Calculated properties

* Ti3Se2S4 (space group P3m1, #156): r2SCAN+rVV10 bulk modulus B 40 GPa
* Zn2HgTe3 (space group Imm2, #44): r²SCAN volume 31 Å^3/atom
* AlSiCN (space group P3m1): optB86b-vdW magnetization M 0.0 Bohr magnetons per atom
* Pd7Se4 (space group P2_12_12, #18): r²SCAN bulk modulus B 120 GPa
* Al2Ca3P4 (space group C2/c, #15): HSE06 hole Fermi surface complexity factor (HSE06) 1.3, smallest eigenvalue of the HSE06 hole effective mass tensor 0.21 m0, HSE06-calculated hole mass m_h along the highest-mass direction 1.03 m0, minimum vertical separation between the two highest valence bands near the VBM (HSE06) 0.41 eV, assured valence-band Fermi surface complexity factor N_v*K* from HSE06 1.3, assured hole density-of-states effective mass (HSE06) 0.49 m0
* TiVO4 (space group Amm2): r2SCAN+U density 4.41 g cm⁻³, E_compound − E_competing phases 20 meV per atom
* TaSb2 (space group C2/m, #12): GGA-PBEsol intrinsic resistivity at 300 K 45 μΩ-cm
* BaK2O2 (space group P-3m1, #164): DD-r2SCANH with spin-orbit coupling energy by which the lowest direct gap exceeds the band gap with the DD-r2SCANH functional 0.37 eV
* SnCd2SiAs4 (space group I-4, #82): derived from AMSET without the carriers' screening of phonons (r2SCAN's bands fitted to HSE06's, with spin-orbit coupling), and from the phonons' Boltzmann equation (r2SCAN+rVV10) figure of merit zT at 600 K and optimal hole doping, with κ_l scaled from its 300 K value 0.53
* CuY2KS4 (space group Cmcm, #63): HSE06 E_f -1.9 eV atom⁻¹
* Sr6YGaB6O18 (space group R-3, #148): r²SCAN density 4.40 g cm⁻³, E_compound − E_competing phases -16 meV per atom, E_coh per atom 6.36 eV atom⁻¹
* Pd5Se (space group C2/m, #12): r²SCAN E_f -0.1 eV atom⁻¹
* Al2PbS4 (space group Cccm, #66): HSE06 calculated direct band gap 3.49 eV
* Cu2CdSiTeSe3 (space group Cm), (001) surface: r²SCAN γ_surf 0.3 J/m2
* MnP-type RhSb: r²SCAN bulk modulus B 147 GPa
* (100)-oriented Pd5Mg2Y surface (space group I4/mmm, #139): r²SCAN WF 3.9 eV
* Hf3CS3 (space group P2_1/m, #11): r²SCAN magnetization M 0.0 Bohr magnetons per atom
* Zn3Rb2SiAs4 (space group C222, #21): r2SCAN+rVV10 shear modulus μ 20 GPa, modulus of elasticity in tension 51 GPa
* (001)-oriented Ag2SiS3 surface (space group P2_1/c, #14): GGA-PBEsol γ_surf 0.2 J/m2
* Sc3InS6 (space group R3): r²SCAN E_f -1.8 eV atom⁻¹
* CrTi4Ge3 (space group I4/mcm, #140): r²SCAN volume 15 Å^3/atom
* (111)-oriented Tl4LaBa3 surface (space group P4/mmm, #123): r²SCAN γ_surf 0.6 J/m2
* ilmenite-type VCuO3 (space group R-3, #148), temperature: 300: Boltzmann equation in PBEsol mean κ_L at 300 K (BTE, PBEsol) 3.78 W/(m K), lattice thermal conductivity along the least conductive direction at 300 K (BTE, PBEsol) 2.43 W/(m K), ratio of κ_ph in the most conductive direction to that in the least conductive (300 K, Boltzmann equation, PBEsol) 1.83, phonon ⟨Γ/ω⟩ at 300 K (PBEsol, BTE) 4.09 %, interband tunnelling share of κ_lat at 300 K (Boltzmann equation, PBEsol functional) 13.43 %
* YAlN2 (space group Pmc21): the Wannier-Mott model (on r2SCAN's masses and permittivity) (remark: by the Wannier-Mott model) calculated exciton binding energy included in the optical gap 0.12 eV
* Ruddlesden–Popper Al2Nd2SrO7: HSE06 (remark: 4f levels left out) calculated E_g 4.7 eV
* AgNa5I4 (space group I4/mmm, #139): AMSET (r2SCAN's bands fitted to HSE06's, with spin-orbit coupling) p-type carrier mobility at 300 K computed with AMSET 9.66 cm² V⁻¹ s⁻¹, AMSET-predicted Seebeck coefficient α at n_h = 10¹⁹ cm⁻³ and T = 300 K 272 uV/K, μ_h (AMSET, 300 K, second-best axis) 14 cm² V⁻¹ s⁻¹, Fröhlich scattering rate for holes in the pristine material at 300 K 270.5 per ps, Fröhlich scattering fraction for holes in the impurity-free crystal at 300 K 99 %, AMSET-predicted p-type electrical conductivity at a carrier density of 10¹⁹ cm⁻³ and T = 300 K 40 S/cm
* Y5GeSi2 (space group I4/mcm, #140): Meep, on r2SCAN wire grid polarizer contrast ratio at 365 nm 21.6 dB, WGP transmission T (λ = 365 nm) 66 %
* InScSe2 (space group R-3m, #166): HSE06 calculated direct band gap 1.46 eV
* Ga2LaCa (space group Amm2, #38): linear response in r2SCAN electron-phonon mass enhancement parameter λ at the r2SCAN level, after any spin-orbit coupling correction 0.50
* Cu2ScSe3 (space group C2/m), (20-1) surface: r²SCAN WF 5.4 eV
* NbCoLaCaO6 (space group Pc, #7): r²SCAN magnetization M 0.0 Bohr magnetons per atom
* PbCa2SiN4 (space group I-42m, #121), temperature: 300: Boltzmann equation in the hybrid HSE06 direction-averaged lattice thermal conductivity κ_lat at 300 K from the HSE06 phonon BTE 16.46 W/(m K), smallest eigenvalue of κ_lat (HSE06, phonon BTE, T = 300 K) 10.28 W/(m K), κ_L,max/κ_L,min at 300 K (HSE06, BTE) 1.90, average fractional linewidth Γ/ω at T = 300 K from the HSE06 phonon BTE 1.07 %